First-principles data

Crystal	System	Method	Remark	Result
bare Cu2O (111) substrate	surface Cu atom (bonded to H and O; 0.8 Å below the adsorbate-free surface's top heavy atom) beside reacted SiH3(NiPr2) (split into C6H16NSi (on Cu and O) and H (on Cu)), θ = 0.81 nm⁻²	PBEsol ΔSCF on r²SCAN+rVV10 geometries	its lab check passed, but had no case like this; another termination may be more stable; the surface is metastable, as it has a lower form; includes a rearrangement of the slab; its calibration, in a metal, may not carry over; other products may be lower; less sure for a transition metal in a compound	BE(Cu 2p3/2) relative to E_vac of the surface prior to adsorption (single-line experimental calibration) 937.89 eV
pristine copper (111) substrate	surface Cu atom (bonded to 9 Cu, and to In of the adsorbate; 0.1 Å below the adsorbate-free surface's top heavy atom; one of 3 alike) beside intact adsorbed InCl3, θ = 1.14 nm⁻²	RPBE ΔSCF on r²SCAN+rVV10 geometries	its lab check passed, but had no case like this; at best metastable, as a reacted form is lower	Cu 2p3/2 binding energy (referenced to the Fermi level, calibrated to one measured line) 932.83 eV; XPS chemical shift of Cu 2p3/2 from the substrate component 0.02 eV